DFT results

V6C3O in R3
functional: vdW-DF-C09
remark: doubtful: it includes the strain energy of another functional's geometry
heat of formation: -0.89 eV per atom

Ga6Ca2SiGe in Amm2
functional: r²SCAN-L
remark: doubtful: it includes the strain energy of another functional's geometry
heat of formation: -0.29 eV per atom

AgAl2Se4 in P-42m
functional: DFT-r2SCAN
heat of formation: -0.71 eV per atom

Pd3Ni2Co in R32
functional: DFT-HSE06
heat of formation: -0.16 eV per atom

PtLaSbO6 in P-31m
functional: DFT-HSE06
heat of formation: -1.83 eV per atom

Pt6CrNb in P-6m2
functional: MACE-MPA-0 (machine-learned potential)
heat of formation: -0.42 eV per atom

HgZnCdMgS4 in Pmm2
functional: AM05
heat of formation: -0.68 eV per atom

Al3Cu2 in I4/mmm
functional: DFT-HSE06
heat of formation: -0.11 eV per atom

Bi2AgCa in P4/nmm
functional: DFT-PBEsol
heat of formation: -0.43 eV per atom

AgLiK2Br2Cl2 in Pmm2
functional: DFT (LDA)
remark: doubtful: it includes the strain energy of another functional's geometry
heat of formation: -1.59 eV per atom

ZnCd2MgO4 in Pmm2
functional: RPA@r²SCAN
heat of formation: -1.65 eV per atom

Ni2TiB4 in Immm
functional: DFT-PBEsol
heat of formation: -0.62 eV per atom

NbTaY2N4O2 in Pm
functional: LAK
remark: doubtful: it includes the strain energy of another functional's geometry
heat of formation: -2.13 eV per atom

BiAu5S4 in P-1
functional: DFT-r2SCAN
remark: doubtful: it includes the strain energy of another functional's geometry
heat of formation: -0.09 eV per atom

Ni2Sc2Se7 in Fd-3m
functional: DFT-PBEsol
heat of formation: -0.84 eV per atom

CoLaGe in I4_1md
functional: r²SCAN+rVV10
heat of formation: -0.50 eV per atom

Ni5CoS8 in F-43m
functional: DFT-PBEsol
heat of formation: -0.48 eV per atom

Hg2CdMg2Te5 in C222
functional: PET-OMAD-S (machine-learned potential)
heat of formation: -0.45 eV per atom

CuSiS2Se in C2/m
functional: DFT (LDA)
remark: doubtful: it includes the strain energy of another functional's geometry
heat of formation: -0.41 eV per atom

InCaSeS in R3m
functional: SevenNet-0 (machine-learned potential)
heat of formation: -1.19 eV per atom

NbZrN in P4/nmm
functional: RPA@r²SCAN
heat of formation: -1.19 eV per atom

Mo2W2STe7 in P3m1
functional: DFT-HSE06
remark: doubtful: it includes the strain energy of another functional's geometry
heat of formation: -0.29 eV per atom

Zn4HgCdTe6 in P3m1
functional: DFT-HSE06
remark: doubtful: it includes the strain energy of another functional's geometry
heat of formation: -0.53 eV per atom

Al9Fe2 in P2_1/c
functional: DFT-HSE06
remark: doubtful: it includes the strain energy of another functional's geometry
heat of formation: -0.03 eV per atom